1. InNi₅P (P4/mmm): hybrid DFT (HSE06) formation enthalpy -0.37 eV/atom
2. Pt₃SnS₈ (C2/m), constrained to the SnPt₃Se₈ lattice: r2SCAN+D3(BJ) average nearest-neighbor distance ⟨dNN⟩ 2.445 Å, mean distance between the sulfur site and the 3 closest atoms 2.481 Å